Calculated properties

| Crystal | Space group | Theory | Plasma frequency [eV] | Rms Fermi velocity [×10⁵ m/s] | Resistivity times mean free path [×10⁻¹⁶ Ω m²] | Lowest plasma frequency [eV] | Highest plasma frequency [eV] | Resistivity times mean free path along best axis [×10⁻¹⁶ Ω m²] |
|---|---|---|---|---|---|---|---|---|
| orthorhombic Ga4PtBa | No. 63 | r2SCAN | 4.48 | 7.10 | 18.3 | 3.32 | 5.52 | 12.0 |